Computed values

In5Ga2Sb7 in I-4m2 | r2SCAN+SOC (remark: doubtful: it includes the strain energy of another functional's geometry) | energy of formation -0.23 eV/atom
Hg4SSeTe2 in P3m1 | HSE06 | energy of formation -0.25 eV/atom
ZrTaNb2N4 in P4mm | OFR2 | energy of formation -1.37 eV/atom
SrMgYWO6 in Cm | LDA (remark: doubtful: it includes the strain energy of another functional's geometry) | energy of formation -3.05 eV/atom
AsSBr in P21/m | rVV10 | energy of formation -0.48 eV/atom
NaSrAs in F-43m | optB88-vdW | energy of formation -1.01 eV/atom
Ga3BAs4 in R3m | PET-OMat-S (machine-learned potential) | energy of formation -0.10 eV/atom
Y2N in R-3m | mBEEF | energy of formation -1.22 eV/atom
Mg2IrAl3 in R-3m | LAK | energy of formation -0.46 eV/atom
MgNa2SnSSe3 in Cm | HSE06 | energy of formation -1.00 eV/atom
CsLiHgSe2 in I-4m2 | LAK | energy of formation -0.94 eV/atom
Co3Ag2Sn in C2/m | rev-vdW-DF2 (remark: doubtful: it includes the strain energy of another functional's geometry) | energy of formation 0.27 eV/atom
RbLiSnCl6 in P312 | BLYP (remark: doubtful: it includes the strain energy of another functional's geometry) | energy of formation -1.42 eV/atom
Mo5As2P3 in P-6m2 | r2SCAN+SOC | energy of formation -0.53 eV/atom
VNi in P21/m | LDA | energy of formation -0.19 eV/atom
Hf3STe5 in P3m1 | rVV10 | energy of formation -0.90 eV/atom
AuCuSc2Te4 in I-42m | r2SCAN+SOC | energy of formation -0.72 eV/atom
Mn2CdZnO4 in I-42m | r2SCAN (remark: not the ground state) | energy of formation -1.61 eV/atom
CuWSe4 in P2/c | r2SCAN | energy of formation -0.15 eV/atom
CoGe2 in Fm-3m | r2SCAN | energy of formation -0.02 eV/atom
B3GaAlSb5 in R3m | AM05 (remark: doubtful: it includes the strain energy of another functional's geometry) | energy of formation 0.36 eV/atom
BaGeTe2 in R-3m | PBEsol | energy of formation -0.82 eV/atom
TlGa4AlSb6 in P3m1 | r2SCAN+D3(BJ)+SOC | energy of formation -0.14 eV/atom
Ca2SiTe4 in I-42m | LDA | energy of formation -0.76 eV/atom